crystal & system & theory & result \\
\hline
gaseous Ge(NEtMe)4 & - & PBE0-D3(BJ) & Ge-N distance (centre to ligand) 1.824 Å; intrinsic atomic orbital charge on the central Ge 1.29 e; Bader charge on the central Ge 2.22 e \\
second transition state in the aqueous cleavage of the Ge-N bond of Ge(OH)3-NHGeH3 (a cluster model of germanium oxynitride) by OH⁻ & 3 further explicit waters, etchant at 1 mol/L, associative path; at this point: H transfer & B3LYP-D4/C-PCM & Ge-N distance (bond to the leaving group) 1.927 Å; magnitude of the imaginary frequency 376 cm-1 \\
first intermediate in the aqueous cleavage of the Ge-N bond of Ge(OH)3-NHGe(OH)3 (a cluster model of the oxidised surface of a nitride of Ge) by OH⁻ & 3 further explicit waters, etchant at 1 mol/L, associative path; at this point: adduct & B3LYP-D4/C-PCM & Ge-N distance (bond to the leaving group) 1.863 Å \\
fourth intermediate in the aqueous cleavage of the Ge-N bond of Ge(OH)3-NH2 (a cluster model of the oxidised surface of a nitride of Ge) by H2O2 (keeping its O-O bond) & 3 further explicit waters, etchant at 1 mol/L, associative path; at this point: adduct & B3LYP-D4/C-PCM & Ge-N distance (bond to the leaving group) 2.048 Å \\
second intermediate in the aqueous cleavage of the Ge-N bond of Ge(OH)3-NH2 (a cluster model of the oxidised surface of a nitride of Ge) by H2O2 (keeping its O-O bond) & 3 further explicit waters, etchant at 1 mol/L, associative path; at this point: adduct & B3LYP-D4/C-PCM & Ge-N distance (bond to the leaving group) 2.023 Å \\
first transition state in the aqueous cleavage of the Ge-N bond of Ge(OH)3-NH2 (a cluster model of the oxidised surface of a nitride of Ge) by F⁻ & 3 further explicit waters, etchant at 1 mol/L, associative path; at this point: Ge-F forms & B3LYP-D4/C-PCM & Ge-N distance (bond to the leaving group) 1.838 Å; magnitude of the imaginary frequency 83 cm-1; Ge-F distance (forming bond) 2.532 Å; angle between the forming bond and the bond to the leaving group 78 degrees \\
gaseous Ge(NH2)3 & name: triamidogermanium & ωB97X-D3(BJ) & Ge-N distance (center to ligand) 1.849 Å; N-Ge-N angle 105 degrees \\
gas-phase ligand-exchange reaction GeH$_{4}$ + SiH$_{3}$N(CH$_{3}$)$_{2}$ → GeH$_{3}$N(CH$_{3}$)$_{2}$ + SiH$_{4}$ & - & ωB97X-D3(BJ) & Ge-N distance (new bond in the first product) 1.84 Å; Ge-N Mayer bond order (new bond in the first product) 1.00; Hirshfeld charge on the Ge in the first product 0.33 e; Si-H distance (new bond in the second product) 1.48 Å; Si-H Mayer bond order (new bond in the second product) 0.96; Hirshfeld charge on the Si in the second product 0.29 e \\
second intermediate in the aqueous cleavage of the Ge-N bond of Ge(OH)3-NH2 (a cluster model of the oxidised surface of a nitride of Ge) by HF2⁻ & 3 further explicit waters, etchant at 1 mol/L, associative path; at this point: adduct & B3LYP-D4/C-PCM & Ge-N distance (bond to the leaving group) 2.054 Å \\
gaseous Ge(NMe2) & name: (dimethylamido)germanium & ωB97X-D3(BJ) & Ge-N distance 1.814 Å \\
intermediate in the aqueous cleavage of the Ge-N bond of Ge(OH)3-NHGe(OH)3 (a cluster model of the oxidised surface of a nitride of Ge) by acid hydrolysis with H3O⁺ & 3 further explicit waters, etchant at 1 mol/L, associative path; at this point: adduct & B3LYP-D4/C-PCM & Ge-N distance (bond to the leaving group) 2.036 Å \\
gaseous Ge(NMe2)⁺ & singlet, cation of: (dimethylamido)germanium & ωB97X-D3(BJ) & Ge-N distance 1.750 Å \\